* tetragonal NdPdSb2 (P4/nmm), Pt atom occupying a Pd lattice site (Pt_Pd), 25% Pt-doped: GGA-PBEsol (remark: doubtful: the k-mesh, or the interpolation on it, may be too coarse) a 4.409 Å, unit-cell edge length c 9.690 Å, volume change per atom -0.067 %
* (11-20)-oriented rhombohedral TiTa2NbMo4 surface (R-3m), 4.5 Å thick layer: HSE06 work function φ 4.6 eV
* In7P4As2Sb (Cm), neutral In-on-P antisite (site 4 of 4), 42-atom cell: LDA calculated electronic gap between occupied and empty levels 0.000 eV
* tetragonal CaMgLa2 (P4/mmm), Ta atom occupying a Ca lattice site (Ta_Ca), 1 of 8 replaced: LDA (remark: doubtful: it includes the strain energy of another functional's geometry) ΔE_sub 1.9 eV
* RhPt3In, slab model of the (001) surface, ~8 Å thick ({110} of the parent tetragonal lattice), outermost In replaced by Al: GGA-PBEsol mean distance to the closest neighbouring atom 2.664 Å, thickness t measured between outermost atomic centres 5.748 Å, nearest-neighbour separation between a substitutional atom and the host film 2.573 Å
* tetragonal CrGeO4 (I41md): MS1 mean density of states in a window of roughly ±0.4 eV centred on EF 0.135 states/eV per atom, spin polarisation in the vicinity of the Fermi level 93.55 %, highest spin moment of any atom 2.087 Bohr magnetons
* orthorhombic In4NP2As (Pmm2), S atom occupying a N lattice site (S_N), 1 of 4 replaced: GGA-PBEsol mean density of states in a window of roughly ±0.4 eV centred on EF 0.116 states/eV per atom
* ilmenite-type zinc tin trioxide (R-3), Sc atom occupying a Sn lattice site (Sc_Sn), 12.5% Sc-doped: GGA-PBEsol net spin magnetisation per cell 1 Bohr magnetons, highest spin moment of any atom 0.090 Bohr magnetons
* (10-10)-oriented trigonal TaMoFe4 surface (P-3m1), 8.1 Å thick layer: r²SCAN (remark: doubtful) net magnetic moment μ 1.4 μ_B/atom
* (1 0 0)-oriented tetragonal SrZnRhSn2 surface (P4/nmm), 6.9 Å thick layer: r²SCAN calculated bandgap energy 0.0 eV
* Y5NiAu4 (P4/mmm), (110) surface, 7.5 Å film: HISS (remark: doubtful: it includes the strain energy of another functional's geometry) surface energy per unit area 1.1 J/m^2
* (1 1 0)-oriented cubic dicalcium stannide surface, 10.6 Å thick layer: r²SCAN+SOC (remark: doubtful: it includes the strain energy of another functional's geometry) surface energy per unit area 0.7 J/m^2
* orthorhombic Sc5Si2Sb (Fmmm), Nb atom occupying a Sc lattice site (Nb_Sc) (9-fold site), 1 of 20 replaced: r²SCAN ΔE_sub 0.7 eV
* (11-20)-oriented trigonal Ru3Pt2Ni surface (P3m1), 5.4 Å thick layer: HSE06 mean density of states in a window of roughly ±0.2 eV centred on EF 0.841 states/eV per atom
* tetragonal MnPt2Al (P4/mmm): r²SCAN (remark: not the ground state) mean density of states in a window of roughly ±0.2 eV centred on EF 0.235 states/eV per atom, average vF 8.041 10⁵ m/s, spin polarisation in the vicinity of the Fermi level 16.37 %, GH 81.33 GPa, E_Hill 213.4 GPa, elastic stiffness coefficient c11 320.4 GPa
* Sc4RhGa3, slab model of the (110) surface, thickness ≈ 9 Å, Al substituted for the outermost Ga: GGA-PBEsol work function φ 3.9 eV
* hexagonal Au5Al (P-62m), neutral H interstitial (H_i), 36-atom supercell, Au-rich conditions: GGA-PBEsol E_f 0.8 eV
* MnAu2Sn6 (Immm), (100) surface, 9.0 Å film: r²SCAN surface energy per unit area 0.6 J/m^2
* orthorhombic PtGaAl4 (Fddd), neutral Al on the Ga site (Al_Ga), periodic cell with 24 atoms: WC mean density of states in a window of roughly ±0.4 eV centred on EF 0.256 states/eV per atom
* orthorhombic Ta6NbWC4N4 (Fmm2): r²SCAN+SOC mean density of states in a window of roughly ±0.4 eV centred on EF 0.421 states/eV per atom
* monoclinic Ag2In2SO3 (Pm): SevenNet-l3i5 (machine-learned potential) maximum phonon frequency at Γ (simulation cell) 484.6 cm^-1
* (1 1 0)-oriented tetragonal Sr3YZn4 surface (P4/mmm), 7.9 Å thick layer: vdW-DF-C09 (remark: doubtful) mean density of states in a window of roughly ±0.2 eV centred on EF 0.877 states/eV per atom
* (0 0 1)-oriented orthorhombic calcium zirconium oxide surface, 5.6 Å thick layer: HSE03 calculated bandgap energy 4.5 eV
* rhombohedral Ta2CSb2 (R-3m), two-dimensional crystal, 1 monolayer: MS-B86bl calculated bandgap energy 0.0 eV
* CoPdSb2 (P-3m1), neutral Pd vacancy, 36-atom cell: GGA-PBEsol mean density of states in a window of roughly ±0.4 eV centred on EF 0.618 states/eV per atom
* (1 0 0)-oriented orthorhombic FePd3Cu surface (Cmcm), 3.9 Å thick layer: r²SCAN+rVV10 mean density of states in a window of roughly ±0.2 eV centred on EF 0.558 states/eV per atom, highest spin moment of any atom 3.604 Bohr magnetons
* UGeO4 (I41/a), (001) surface, 11.0 Å film: r²SCAN net magnetic moment μ 0.3 μ_B/atom
* tetragonal Ni5GaSe2 (I4/mmm): r²SCAN+rVV10 formation energy per atom -0.4 eV/atom
* (1 1 0)-oriented tetragonal ordered YTe0.5Se0.5 surface (P4mm), 5.8 Å thick layer: GGA-PBEsol work function φ 3.3 eV
* (1 0 0)-oriented orthorhombic Y3IrO surface (Cmcm), 5.5 Å thick layer: HSE06 calculated bandgap energy 0.0 eV
* (0001)-oriented rhombohedral indium sesquioxide surface, 4.9 Å thick layer: SevenNet-l3i5 (machine-learned potential) surface energy per unit area 1.0 J/m^2
* rock salt tantalum monocarbide, Al atom occupying a Ta lattice site (Al_Ta), 1 of 16 replaced: r²SCAN a 4.451 Å, mean dopant-site bond length (CN = 6) 2.177 Å, volume change per atom -0.762 %